Calculated properties

single V atom on free-standing monolayer 1H-TaS₂ with one S of the top layer substituted by O, landing site for approach from below by rev-vdW-DF2 → Bader effective charge of V, positive for electron loss 1.02 e, Hirshfeld atomic spin moment, V 0.11 μB, total magnetic moment 0.1 μB, shortest V–S distance d_min 2.17 Å, shortest V–Ta distance d_min 2.82 Å
cubic Ni₃Si (Pm3̄m, No. 221), vanadium substituting for silicon by r²SCAN → QTAIM atomic charge q(V) 1.16 e, μ(V) 0 μB, relaxation volume ΔV_rel 1.7 Å3, closest V-Ni contact 2.45 Å
cubic NbC (Fm3̄m, No. 225), vacancy-mediated vanadium diffusion, substitutional on the Nb site, paired with V_Nb by r²SCAN → Bader charge on V at the saddle point 1.48 e, m_V at the TS 0 μB, V_rel (saddle point) 1.4 Å3, d_min(V-C) at the TS 2.00 Å
one V atom on a free-standing trigonal-prismatic (1H) WS₂ monolayer with two adjacent S top-bottom pairs missing, in its adsorbed configuration by r2SCAN+rVV10 → Bader effective charge of V, positive for electron loss 0.85 e, Hirshfeld atomic spin moment, V 0.98 μB, total magnetic moment 1 μB, shortest V–S distance d_min 2.41 Å, shortest V–W distance d_min 2.43 Å
cubic RuAl (Pm3̄m, No. 221), vacancy-mediated vanadium diffusion, substitutional on the Al site, paired with V_Al by r²SCAN → Bader charge on V at the saddle point 1.12 e, m_V at the TS 0 μB, V_rel (saddle point) 0.3 Å3, d_min(V-Ru) at the TS 2.27 Å
V atom inserted into amorphous W₂C, relaxed from the largest voids, site-averaged by r²SCAN (remark: a learned potential made the glass) → net atomic charge of V at its resting site from Bader analysis 1.03 e, volume assigned to vanadium at rest by Bader partitioning of the charge density 9.1 Å3, magnetic moment of V at rest (not at a saddle point) 0.2 μB, equilibrium distance between V and the closest atom 2.06 Å
tetragonal IrO₂ (P4₂/mnm, No. 136), vanadium at an interstitial site by r²SCAN → QTAIM atomic charge q(V) 1.75 e, μ(V) 1.05 μB, relaxation volume ΔV_rel 12.3 Å3, closest V-O contact 1.89 Å, closest V-Ir contact 2.45 Å
orthorhombic Mo₂C (Pbcn, No. 60), interstitial vanadium diffusion, axes a < c < b by r²SCAN → Bader charge on V at the saddle point 0.77 e, m_V at the TS 0 μB, V_rel (saddle point) 14.4 Å3, d_min(V-Mo) at the TS 2.20 Å, d_min(V-C) at the TS 2.21 Å
V atom inserted into amorphous Ru₈₀P₂₀, relaxed from the largest voids, site-averaged by r²SCAN (remark: a learned potential made the glass) → Bader effective charge of V at the easiest hop's saddle, positive for electron loss 1.16 e, volume of the Bader basin of V at the easiest hop's saddle 9.0 Å3, local magnetic moment of V at the transition state of the lowest-barrier jump 0 μB, nearest-neighbor distance of V at the saddle point of the lowest-barrier hop 2.29 Å
HfN (Fm-3m), V migration by the vacancy mechanism, on Hf's site, paired with a vacancy of Hf by r²SCAN → Bader charge on V at the saddle point 1.18 e, m_V at the TS 1.24 μB, V_rel (saddle point) 1.4 Å3, d_min(V-N) at the TS 2.06 Å, d_min(V-Hf) at the TS 2.61 Å
cubic ScAl (Pm3̄m, No. 221), vacancy-mediated vanadium diffusion, substitutional on the Al site, paired with V_Al by r²SCAN → Bader charge on V at the saddle point -0.65 e, m_V at the TS 2.48 μB, V_rel (saddle point) 9.7 Å3, d_min(V-Sc) at the TS 2.89 Å, d_min(V-Al) at the TS 3.10 Å